| Formula | Space group | Case | Method | Remark | Result |
|---|---|---|---|---|---|
| tetragonal CdPb<sub>2</sub>SnTe<sub>4</sub> | P4mm, No. 99 | neutral Sn-on-Pb antisite (Sn<sub>Pb</sub>) (site 2 of 2), 32-atom supercell, referenced to the pure elements | GGA-PBEsol | - | defect formation enthalpy ΔH<sub>f</sub> 0.11 eV |
| orthorhombic Si<sub>6</sub>TaVW | Fmm2, No. 42 | - | rMS-RPBEl | - | density of states within about 0.2 eV of the Fermi energy 0.302 states/eV per atom |
| tetragonal Co<sub>2</sub>PdPt (1 0 0) | P4/nmm, No. 129 | film 5.3 angstroms in thickness | GGA-PBEsol | - | average nearest-neighbor distance ⟨d<sub>NN</sub>⟩ 2.394 Å; film thickness (nucleus to nucleus) 4.079 Å; minimum distance between any two atoms 2.181 Å |
| orthorhombic ordered AlAs<sub>0.2</sub>Sb<sub>0.8</sub> (1 0 0) | Imm2, No. 44 | film 6.4 angstroms in thickness | HSE | - | computed direct band gap 0.834 eV |
| monoclinic ordered Cd<sub>0.75</sub>Zn<sub>0.25</sub>S | Cm, No. 8 | - | GGA-PBEsol | - | orientationally averaged effective hole mass (harmonic average) 0.306 m_e |
| monoclinic Al<sub>2</sub>Ca<sub>2</sub>Ga (0 1 0) | C2/m, No. 12 | film 4.5 angstroms in thickness | GGA-PBEsol | - | work function Φ 3.22 eV |
| monoclinic AgBr<sub>3</sub>Mn (1 1 0) | C2/m, No. 12 | film 11.5 angstroms in thickness | r2SCAN+rVV10 | doubtful: it includes the strain energy of another functional's geometry | γ<sub>surf</sub> 0.26 J/m2 |
| trigonal Al<sub>2</sub>C<sub>2</sub>NbZr<sub>3</sub> | P3m1, No. 156 | neutral Zr-on-Nb antisite (Zr<sub>Nb</sub>), 32-atom supercell | r²SCAN | - | density of states within about 0.4 eV of the Fermi energy 0.356 states/eV per atom |
| orthorhombic Co<sub>3</sub>Ni<sub>2</sub>Pt<sub>3</sub> (1 0 0) | Immm, No. 71 | film 5.4 angstroms in thickness | r²SCAN | - | density of states within about 0.2 eV of the Fermi energy 0.927 states/eV per atom; spin polarisation near the Fermi level -67.08 %; highest spin magnetic moment among all atomic sites 2.277 μ_B |
| tetragonal GaHf<sub>2</sub>Ni<sub>2</sub> | P4/mbm, No. 127 | - | GGA-PBEsol | - | density of states within about 0.2 eV of the Fermi energy 0.653 states/eV per atom |
| orthorhombic Ga<sub>2</sub>Ta<sub>3</sub>Zr (1 1 0) | Fmm2, No. 42 | film 4.5 angstroms in thickness | r²SCAN | - | work function Φ 4.01 eV |
| CrVP2O8F2 | P-1 | - | r²SCAN | doubtful | computed largest spacing between adjacent energy levels near the Fermi level 0.615 eV |